Q: What does DFT-PBEsol give for SiCN2 (Pmn21)?
A: The mean high-frequency relative permittivity is 5.687 and the polarization-averaged long-wavelength refractive index is 2.385.

Q: What does DFT-PBEsol give for Mg4Cd2TeSe5 (P1)?
A: The mean high-frequency relative permittivity is 5.700 and the polarization-averaged long-wavelength refractive index is 2.388.